fluorine incorporated in place of oxygen in an amorphous oxide of In, Ga and Zn in the atomic ratio 5:1:6, original local environment of the O site: 2 In at 2.03 and 2.09 Å, 2 Zn at 2.05 and 2.44 Å
functional: HSE06 (relaxed in HSE06)
remark: a learned potential made the glass; not checked against measurements; one site in one model
reaction energy for filling the oxygen vacancy with ½F₂ (charge state 0 → +1, Fermi level at the CBM, negative if favorable): -3.87 eV
reaction energy for filling the oxygen vacancy with ½F₂ (charge state +2 → +1, Fermi level at the CBM, negative if favorable): -4.20 eV

a-InGaZnO (In:Ga:Zn = 2:1:1), O atom (neighbours Ga at 2.03 Å (which has 5 O), In at 2.03 Å (4 O), In at 2.27 Å (5 O), In at 2.28 Å (5 O); 2.56 Å from the defect) at an O vacancy holding one H (charge +1; as H on metal; the missing O was bonded to 4 In; nearest metals In at 2.0 Å, In at 2.3 Å, In at 2.5 Å, In at 2.7 Å and In at 3.6 Å)
functional: LAK ΔSCF on r2SCAN geometries
remark: not checked against measurements; a learned potential made the glass; without the cell's charged background, about 0.2 eV higher per unit of positive charge
XPS chemical shift ΔE_b of the O 1s level relative to its mean in the defect-free film: 0.54 eV

gaseous WH(SiHCl2)(CO)5
functional: ωB97X-D3(BJ)
electric dipole moment: 2.88 D

NiAl (110) surface, bare before adsorption, with 17.3 × 10¹⁴ Br atoms/cm² adsorbed, surface area of 0.92 nm² per cell
functional: r2SCAN+rVV10
remark: a rebuilt layer, which a real surface needn't reach
average Bader charge, before surface modification, on surface Al atoms that receive 1 added Br: 1.51 e
average Bader charge on surface Al atoms with 1 added Br, after surface modification: 1.83 e
average backbond length to Ni before the modification for surface Al bound to 1 of the added Br (intact backbonds only): 2.513 Å
mean bond distance from surface Al carrying 1 added Br to its back-bonded Ni neighbors, intact bonds, after modification: 2.487 Å